Crystal; Case; Method; Remark; Impurity segregation energy at its preferred segregation site, relative to its preferred site in bulk copper (negative if bound) [eV]
B at the Σ5 (310)[001] symmetric tilt grain boundary in fcc Cu; 1.24 solute atoms per nm²; DFT-PBEsol; the same calculation in r2SCAN missed its lab check; -1.72